DFT results

crystal	symmetry	method	remark	electron effective mass m* [m_0]
Al₂S₂Se	C2/m	HLE17	doubtful	0.78